Calculations on orthorhombic ordered Hf$_{0.75}$Ti$_{0.25}$C (Cmce) with r²SCAN yield a density of states within about 0.4 eV of the Fermi level of 0.208 states/eV per atom and an energy of mixing from TiC and HfC in the P63/mmc structure of 28.76 meV/atom.
Calculations on hexagonal Mn$_{5}$Si (P$\bar{6}$2m) with r²SCAN yield an energy of formation of 0.22 eV/atom.
With r²SCAN, we obtain for a (11$\bar{2}$0)-oriented hexagonal AsIrZr surface (P$\bar{6}$m2) (6.5 Å thick) a surface energy of 1.72 J/m2.
Calculations on aluminum incorporated on the zinc sublattice in orthorhombic CdMgSe$_{3}$Zn (Imm2) (1/5 substitution) with MACE-MPA-0 (machine-learned potential) yield a substitution energy of 0.19 eV.
With SevenNet-l3i5 (machine-learned potential), we obtain for Br substituting for P in zinc-blende BP (F-43m) (1 in 27) a substitution energy of 2.16 eV.
With mTASK, we obtain for a neutral magnesium monovacancy in rhombohedral Mg$_{3}$O$_{7}$Zn$_{4}$ (R3) (28-atom simulation cell) a net spin moment of the cell of 2 μB and a largest spin moment on one atom of 0.330 μB.
Calculations on nickel incorporated on the platinum sublattice in tetragonal CuPt$_{2}$Y (P4/mmm) (1/16 substitution) with HSE06 yield a density of states within about 0.4 eV of the Fermi level of 0.136 states/eV per atom.
Calculations on Ru4NiAl4Ge (Cm) with r²SCAN yield a mean distance from Ge to its 8 nearest neighbours of 2.540 Å and a mean distance from Al to its 8 nearest neighbours of 2.573 Å.
Calculations on a sheet of MgAl2Se4 (R-3m) (2 layers) with r2SCAN+D3(BJ) yield a calculated smallest direct gap of 1.879 eV.
Calculations on rhombohedral Al$_{2}$Ga$_{2}$NP$_{3}$ (R3m) with r²SCAN yield an energy of formation of -0.59 eV/atom.
With HSE06, we obtain for a (11$\bar{2}$0)-oriented trigonal B$_{3}$InN$_{4}$ surface (P3m1) (4.1 Å thick) an electron affinity of 4.14 eV.
With GGA-PBEsol, we obtain for orthorhombic FeMnMo$_{2}$V$_{4}$ (Pmm2) a volume of 12.7 Å³/atom.
Calculations on L12 Pd$_{3}$V with HSEsol yield a calculated band gap of 0.00 eV.
With AM05, we obtain for rhombohedral Al$_{3}$NiTa$_{2}$ (R$\bar{3}$m) a density of states within about 0.4 eV of the Fermi level of 0.567 states/eV per atom.
Calculations on a neutral silicon monovacancy (site 1 of 3) in orthorhombic ordered Ge$_{1.5}$Si$_{1.5}$C (Pmm2) (supercell size: 32 atoms, reference: pure elements) with rSCAN (remark: doubtful: it includes the strain energy of another functional's geometry) yield a defect formation energy of 0.49 eV.
Calculations on zinc incorporated on the gallium sublattice in hexagonal Al$_{5}$Ba$_{4}$GaSr (P$\bar{6}$m2) (1/4 substitution) with HSE06 yield a density of states within about 0.4 eV of the Fermi level of 0.546 states/eV per atom.